First-principles data

Ti3VN4 [Pm-3m], (100) surface, ending in TiVN2 over Ti2N2 and, on the other side, ending in Ti2N2 over TiVN2; r2SCAN meta-GGA; mean surface energy: 1.51 J/m²; mean tensile surface stress averaged over directions: 4.5 N/m
CoAsS [Pmn21], (001) surface, ending in As over Co and, on the other side, ending in S over Co; r2SCAN meta-GGA; mean surface energy: 1.48 J/m²; mean tensile surface stress averaged over directions: 0.4 N/m
Mg₂Er Laves phase(10-11) surface, 2 Mg termination above Mg and, on the other side, Er termination above ErMg; r2SCAN meta-GGA; mean surface energy: 1.05 J/m²; mean tensile surface stress averaged over directions: 0.4 N/m
rhombohedral Al₈NbHf₃(10-11) surface [R3m, #160], Al termination above Hf, 3 Al, Hf, Al and Nb and, on the other side, Hf termination above 3 Al and Nb; r2SCAN meta-GGA; mean surface energy: 1.68 J/m²; mean tensile surface stress averaged over directions: 2.5 N/m
monoclinic Zn₁₃Rh(001) surface [C2/m, #12], Zn termination above Zn and 2 Zn and, on the other side, Zn termination above 2 Zn; r2SCAN meta-GGA; mean surface energy: 0.98 J/m²; mean tensile surface stress averaged over directions: 1.1 N/m
tetragonal Al₅PtIr₄(100) surface [P4/mmm, #123], 3 Al (out of 5 Al) termination above Ir₄Pt and, on the other side, 2 Al (out of 5 Al) termination above Ir₄Pt; r2SCAN meta-GGA; mean surface energy: 2.57 J/m²; mean tensile surface stress averaged over directions: 3.5 N/m
antiferroelectric lead zirconate(001) surface, Pb₂O₂ termination above O and, on the other side, O termination above O and 2 Zr; r2SCAN meta-GGA; mean surface energy: 0.84 J/m²; mean tensile surface stress averaged over directions: 1.2 N/m
tetragonal ZnPt₃Sr₂Ge₄(001) surface [P-4m2, #115], Sr termination above Pt and, on the other side, Ge termination above PtZn; r2SCAN meta-GGA; mean surface energy: 1.18 J/m²; mean tensile surface stress averaged over directions: -0.3 N/m